DFT results

Zn6AuPd2 (#189), (10-10) face, 12.7 Å film by r²SCAN -> E_surf 1.23 J/m²
VTi3CN3 (#160), (11-20) face, 4.4 Å film by HSEsol (remark: doubtful: it includes the strain energy of another functional's geometry) -> E_surf 3.34 J/m²
GaCsCl3 (#2), (010) face, 13.3 Å film by SevenNet-l3i5 (machine-learned potential) -> E_surf 0.07 J/m²
MgCaGe (#62), (100) face, 7.4 Å film by HSE -> E_surf 0.87 J/m²
ZnFe8 (#139), (100) face, 8.4 Å film by HISS (remark: doubtful: it includes the strain energy of another functional's geometry) -> E_surf 1.80 J/m²
W3NbTa2 (#65), (010) face, 13.6 Å film by HSE (remark: doubtful: it includes the strain energy of another functional's geometry) -> E_surf 3.11 J/m²
BaZnIn3 (I4mm), (100) surface, 9.4 Å film by PBEsol+D3(BJ) (remark: doubtful: it includes the strain energy of another functional's geometry) -> E_surf 1.06 J/m²
TaCo3 (P63/mmc), (0001) surface, 10.3 Å film by EAM (force field) -> E_surf 2.04 J/m²
ZnCu4La5 (#123), (101) face, 14.1 Å film by HSE (remark: doubtful: it includes the strain energy of another functional's geometry) -> E_surf 1.07 J/m²
Rh5Y4Sr (#123), (110) face, 9.6 Å film by r²SCAN -> E_surf 1.26 J/m²
Sc3Se2S (Immm), (001) surface, 11.4 Å film by MS-B86bl (remark: doubtful: it includes the strain energy of another functional's geometry) -> E_surf 0.58 J/m²
Al3Zn4 (#176), (0001) face, 4.6 Å film by r²SCAN -> E_surf 0.63 J/m²
ZnPd6Si (#139), (100) face, 4.0 Å film by GGA-PBEsol -> E_surf 1.52 J/m²
Hf2Nb2C3 (C2/m), (001) surface, 16.0 Å film by GGA-PBEsol -> E_surf 2.54 J/m²
Ga2AlNP2 (I-4m2), (100) surface, 3.6 Å film by PET-OMat-S (machine-learned potential) -> E_surf 0.54 J/m²
PuCoC2 (Amm2), (010) surface, 6.7 Å film by rVV10 (remark: doubtful) -> E_surf 2.31 J/m²
GaInAs2 (#115), (100) face, 6.2 Å film by r2SCAN+D3(BJ)-ATM -> E_surf 0.77 J/m²
tetragonal MgF2, (001) face, 13.8 Å film by PET-MAD-S 1.6 (machine-learned potential) -> E_surf 1.19 J/m²
Hg3MgSeTe3 (#160), (11-20) face, 6.8 Å film by r2SCAN+D4 (remark: doubtful: it includes the strain energy of another functional's geometry) -> E_surf 0.30 J/m²
In3Au2IrY3 (#189), (10-10) face, 19.8 Å film by SevenNet-0 (machine-learned potential) -> E_surf 0.81 J/m²
CuNiSc (#63), (100) face, 7.9 Å film by r²SCAN -> E_surf 1.78 J/m²
FeYSi (#129), (100) face, 12.0 Å film by BEEF-vdW (remark: doubtful: it includes the strain energy of another functional's geometry) -> E_surf 1.78 J/m²
FrRb2Br3 (P-3m1), (10-10) surface, 17.1 Å film by GGA-PBEsol -> E_surf 0.29 J/m²
CoIr8 (#139), (100) face, 4.0 Å film by r²SCAN -> E_surf 2.93 J/m²